First-principles data

1. hexagonal FeRh$_3$ (P6$_3$/mmc): PBEsol+SOC (remark: not the ground state) net magnetization 0.84 μB per atom
2. alpha-O (C2/m), external pressure of 4.5 GPa: HISS net magnetization 1.00 μB per atom
3. Os4IrCoSi2 (P-4m2), on the lattice of Mo4IrCoSi2: r²SCAN net magnetization 0.50 μB per atom
4. tetragonal SrNiMnGe$_2$ (I-4m2): WC net magnetization 0.56 μB per atom
5. MnAu4Mg3 (I4/mmm): LDA (VWN) net magnetization 0.49 μB per atom
6. Pd8Ni3Pt (P1): r²SCAN net magnetization 0.49 μB per atom
7. hexagonal FeNiP (P-62m), lattice fixed to that of FeNiAs: BEEF-vdW net magnetization 0.79 μB per atom
8. GdRhP (I41md): GGA-PBEsol net magnetization 2.34 μB per atom